{"formula": "reaction Mo(CH2CHCH2)Cp(CO)2* → Mo(CH2CHCH2)(CO)2* + (Cp)* on Mo(110) precovered with 11.4 H per nm²", "case": "supercell area of 1.75 nm²", "xc": "RPBE//rev-vdW-DF2", "remark": "a lower path may have been missed; only an estimate, as no saddle converged; DFT didn't follow the whole path", "energy of the transition state relative to the gas-phase reactant [eV]": 3.31}
{"formula": "reaction chd* → cyclo[CH2CHCHCHCHCH]* + H* on Ru(0001) precovered with 1.9 (EtCp) per nm²", "case": "1.59 nm² cell, chd: 1,3-cyclohexadiene", "xc": "r²SCAN+rVV10//rev-vdW-DF2", "remark": "the same calculation in rev-vdW-DF2 missed its lab check on clean surfaces' barriers; any barrier to entering the layer is left out", "energy of the transition state relative to the gas-phase reactant [eV]": -2.20}